DFT results

r2SCAN on HSE06 geometries gives substitutional N on the O site next to substitutional As on the Si site in alpha-quartz silicon dioxide [P3₂21, trigonal] (charge -1, spin 1/2, about C1 symmetry, nucleus: O with 1 Si at 1.60 Å and 1 As at 1.86 Å, 1.86 Å from the atom with the most spin) (remark: this charge is never the stable one) a ¹⁷O C_Q of -5.12 MHz and a site spin magnetisation (Voronoi-cell integration) of 0.202 electrons.
r2SCAN on HSE06 geometries gives a Cu interstitial in alpha-aluminium oxide (charge +2, spin 1/2, about Ci symmetry, nucleus: O with 4 Al at 1.84 to 2.00 Å, 4.61 Å from the atom with the most spin, mean of 4 alike) a ¹⁷O C_Q of 2.31 MHz and a site spin magnetisation (Voronoi-cell integration) of 0.004 electrons.
r2SCAN on HSE06 geometries predicts that substitutional Mo on the Hf site in m-hafnium dioxide (charge -1, spin 3/2, about C1 symmetry, nucleus: O with 2 Hf at 2.02 to 2.10 Å and 1 Mo at 2.11 Å, 2.11 Å from the atom with the most spin) has a ¹⁷O C_Q of -1.94 MHz and a site spin magnetisation (Voronoi-cell integration) of 0.073 electrons.
PBEsol on HSE06 geometries predicts that antisite Zn on the Ga sublattice next to antisite Zn on the Ga sublattice in monoclinic IGZO (InGaZnO₄) [P2/m, monoclinic] (Ga and Zn ordered in rows, charge +1, spin 3/2, about Cs symmetry, nucleus: O with 2 Ga at 1.91 to 2.15 Å and 2 Zn at 1.98 to 2.01 Å, 4.32 Å from the atom with the most spin, mean of 2 alike) (remark: a mean over unlike nuclei or directions; the sign means little, as η is near 1) has a ¹⁷O C_Q of -2.17 MHz.